Calculated properties

Zn migration along the Σ5 (210)[001] symmetric tilt grain boundary in fcc Rh was studied in DFT (PBEsol) (remark: the same calculation in r2SCAN missed its lab check), where its segregation energy relative to the most stable site in bulk Rh (negative = favourable) equals -0.32 eV.